Calculated properties

| crystal | space group | system | theory | remark | lattice thermal conductivity along the most conductive direction at 300 K (BTE, r2SCAN+U) [W m-1 K-1] | r2SCAN+U BTE mean phonon thermal conductivity at 300 K neglecting phonon-isotope scattering [W m-1 K-1] | a-axis lattice thermal conductivity κ_lat at 300 K (r2SCAN+U, phonon BTE) [W m-1 K-1] | b-axis κL at 300 K from the phonon BTE with r2SCAN+U [W m-1 K-1] | c-axis lattice thermal conductivity at 300 K from the Boltzmann transport equation with r2SCAN+U [W m-1 K-1] |
|---|---|---|---|---|---|---|---|---|---|
| Ag2Ni3Mn3FePt(AsO4)2(PO4)4 | C2, No. 5 | temperature: 300 | r2SCAN+U | without scattering by spins | 1.37 | 1.24 | 1.36 | 1.09 | 1.26 |